DFT results

crystal & symmetry & system & method & calculated VBM–CBM gap [eV] \\
\hline
CdZnO2 & P3m1 & on the lattice of MgZnO2 & BLYP & 0.20 \\
FeMoSi$_2$ & P2$_1$ & - & DFT-PBE & 0.00 \\
WCu$_5$ & P6$_3$22 & pressurized to 3 GPa & DFT-PBE & 0.00 \\
MoZrTe$_4$ & P$\bar{6}$m2 & - & optB88-vdW & 0.00 \\